Calculated properties

cubic Rb₂ZrI₆ [Fm-3m, cubic] by HSE06 → computed Eg (direct) 2.723 eV
monoclinic ScSn₃C₃N [Pm, monoclinic], in the GaSn₃C₃N lattice by PBEsol → computed Eg (direct) 1.691 eV